We ran HSE06 on ordered Mg0.5Cd0.5S0.5Te0.5 (space group R3m) (+1% biaxial strain in the (0001) plane) and found that its calculated Eg^dir is 1.651 eV.

When ZnCuScMg (space group F-43m) is calculated with HSE06, the formation energy is -0.26 eV/atom.

When VHgCdO4 (space group Cm) is calculated with GGA-PBEsol, the average volume per atom is 13.4 Å^3/atom.

We ran HSE06 on InAg2Ta (space group P4mm) and found that its formation energy is 0.13 eV/atom.

We ran LDA+SOC on RuMo3 (space group P4/mmm) and found that its density of states within about 0.2 eV of the Fermi energy is 1.181 states/eV per atom and its mean magnitude of the group velocity on the Fermi surface is 3.404 10⁵ m/s.

When PtSSe (space group C2/m) (+1.2% biaxial strain in the (100) plane) is calculated with LDA, the calculated Eg^dir is 0.759 eV.

When ZnCd2Ge3As6 (space group C2) is calculated with r²SCAN, the average volume per atom is 24.4 Å^3/atom.

We ran r²SCAN+rVV10 on Cu3Sn2Pb (space group R32) and found that its density of states within about 0.4 eV of the Fermi energy is 0.332 states/eV per atom.

When Pt5Y (space group F-43m) (on the lattice of YAu5) is calculated with r²SCAN, the avg. NN distance rNN is 2.889 Å and the first-shell ⟨d⟩ at the Pt site is 2.946 Å.

When ZnAu2AsS4 (space group I-42m) is calculated with SG4, the calculated energy gap is 0.00 eV.

We ran MACE-MPA-0+D3(BJ) (machine-learned potential) on La2Se3 (space group Pnma) and found that its highest zone-center phonon frequency of the computed cell is 187.4 1/cm.

When ordered Mg0.5Cd0.5Pb2SSe2 (space group Cm) is calculated with GGA-PBEsol, the bulk elastic modulus is 41 GPa.

We ran MEAM (force field) on Ni4W (space group I4/m) (+2.4% uniaxial strain along [110], other dimensions held) (remark: without LO-TO splitting) and found that its highest Γ-point phonon frequency is 295 1/cm.

We ran HSE06 on GaCuPdBa (space group R3m) (+1.5% biaxial strain in the (0001) plane) and found that its average volume per atom is 24.3 Å^3/atom.

We ran r²SCAN on Ga5As4Sb (space group I-4m2) (on the lattice of In5As4Sb) (remark: without LO-TO splitting) and found that its highest Γ-point phonon frequency is 213 1/cm.

We ran PET-OMAD-S (machine-learned potential) on Ta8Al (space group I4/mmm) (-0.5% biaxial strain in the (001) plane) and found that its average volume per atom is 17.4 Å^3/atom.